Calculated properties

SOGGA gives W4Ni3 (010) [Cm] (4.0 Å film) a calculated bandgap energy of 0.00 eV. r2SCAN+D3(BJ) predicts that the As(S) defect (site 3 of 4) in niobium disulfide (NbS2) [P-6m2] (1 in 24) has a lattice parameter a of 3.343 Å, a cell length c of 23.65 Å, a mean distance between the dopant and its 3 nearest neighbours of 2.576 Å and a per-atom volume change ΔV/V0 of -1.089 %. r2SCAN+rVV10 predicts that a neutral In vacancy in CoNiInSb [Pmma] (32-atom cell, from the pure elements) (remark: doubtful: it includes the strain energy of another functional's geometry) has a defect formation enthalpy ΔHf of 2.50 eV. BEEF-vdW gives Sr2Ag (001) [C2/m] (7.5 Å film) a vacuum work function of 2.73 eV. MACE-MPA-0 (machine-learned potential) predicts that ordered Sn0.3125Ge0.25Si0.4375 [Pm] has a formation energy per atom of 0.12 eV per atom. r2SCAN predicts that BaSr2RhO5 (010) [Immm] (5.9 Å film) has a density of states within about 0.2 eV of the Fermi energy of 0.315 states/eV per atom, a spin polarization near the Fermi level of -96.02 % and a maximum atom-resolved spin moment of 0.464 μB. HISS gives MoSiC2 [P1] a density of states within about 0.4 eV of the Fermi energy of 0.199 states/eV per atom. Experimentally, bulk YGe (Cmcm) has a band gap of 0 eV (metallic, no gap). HSE06 gives the (110) surface of CrB-type YGe [Cmcm] (15.8 Å film) a calculated bandgap energy of 0.00 eV. PBEsol predicts that the neutral Ag(Ni) defect in NiAgAl3 [P3m1] (45-atom cell) has a density of states within about 0.4 eV of the Fermi energy of 0.227 states/eV per atom. PBEsol gives the Ni(Fe) defect in B20 iron monosilicide (1 in 16) a total magnetic moment per cell of 1.998 μB and a maximum atom-resolved spin moment of 0.316 μB. HISS predicts that the Pb(As) defect in a sheet of SnAsTe3 (1 in 7) (remark: doubtful: the cells may differ in a second way, such as a distortion that only some of them made, so their differences needn't come from the stated change) has a density of states within about 0.4 eV of the Fermi energy of 0.279 states/eV per atom. LDA gives ordered Pt2AgSe1.5S1.5 [P3m1] (remark: doubtful: it includes the strain energy of another functional's geometry) a ΔE_mix vs. P-3m1 Pt2AgSe3 and P-3m1 Pt2AgS3 of 7.041 meV per atom.